Calculated properties

LAK on r²SCAN geometries gives an O atom (neighbours Ga at 1.87 Å (which has 4 O), In at 2.16 Å (5 O), In at 2.21 Å (5 O), In at 2.36 Å (5 O); 2.32 Å from the defect) at interstitial H (charge -1; as H on metal; nearest metals In at 2.1 Å, In at 2.1 Å, Zn at 2.7 Å, Ga at 2.7 Å and In at 2.7 Å) in amorphous form of InGaZnO4 (remark: such values missed their lab check; a learned potential made the glass; usually not the lowest form at this charge) a ¹⁷O QCC (C_Q) of 1.92 MHz and an asymmetry parameter η of the electric field gradient tensor of 0.47.